Simulation summary

We ran RPBE on rescaled r2SCAN geometries on interstitial O paired with Rh substituting for Cu in Cu (Fm-3m) (108-site cell, d$_{pair}$ = 4.06 Å, 1 host neighbor in common, CN(O–Cu) = 6) (remark: not checked against measurements) and found that its binding energy (positive for attraction) is 0.001 eV.